Calculated properties

Pd3Ni7 (space group P-6m2), Ag substituting for Ni (site 2 of 4), 14.3% Ag by HSE (remark: doubtful: the cell isn't fully relaxed) => density of states within about 0.4 eV of the Fermi level 0.400 states/eV per atom, spin polarisation near the Fermi level -35.51 %, net spin moment of the cell 6.801 μB, largest spin moment on one atom 1.338 μB